1. the gas-phase ligand exchange MoOF4 + Zn(C2H5)2 → MoO(C2H5)F3 + Zn(C2H5)F: ωB97X-D3(BJ) d(Mo–C) of the new bond in the first product 2.11 Å, Mayer bond order of the new Mo-C bond in the first product 1.04, Hirshfeld charge of Mo in the first product 1.02 e, new Zn–F bond length in the second product 1.76 Å, Mayer's bond order for the new zinc-fluorine bond in the second-listed product 0.79, net charge on Zn in the second product from Hirshfeld population analysis 0.56 e
2. product complex of the gas-phase ligand exchange Mo(CH2CHCH2)Cp(CO)2 + GeH4 → MoHCp(CO)2 + GeH3CH2CHCH2, total electron spin 0: ωB97X-D3(BJ) r_Mo–C (bond cleaved in the reaction) 2.25 Å, Mayer bond index of the Mo-C bond that the reaction cleaves 1.46, r_Ge–H (bond cleaved in the reaction) 3.20 Å, Mayer bond index of the Ge-H bond that the reaction cleaves 0.00, separation of the molybdenum and hydrogen atoms between which the reaction forms a bond 1.76 Å, MBO of the Mo–H bond that forms in the reaction 0.52
3. gas-phase ligand-exchange reaction Mo(CH₃)F₅ + Al(CH₃)₃ → Mo(CH₃)₂F₄ + Al(CH₃)₂F: ωB97X-D3(BJ) d(Mo–C) of the new bond in the first product 2.09 Å, Mayer bond order of the new Mo-C bond in the first product 1.12, Hirshfeld charge of Mo in the first product 0.97 e, new Al–F bond length in the second product 1.67 Å, Mayer's bond order for the new aluminum-fluorine bond in the second-listed product 1.06, net charge on Al in the second product from Hirshfeld population analysis 0.65 e